1. YGaS2H2 in Pmm2: GGA-PBEsol density 4.551 g/cm³, mean distance to the nearest neighbour 2.166 Å, lattice constant a 3.551 Å, lattice constant b 3.684 Å, lattice constant c 6.269 Å, mean distance from the S site to its 12 nearest neighbours 2.778 Å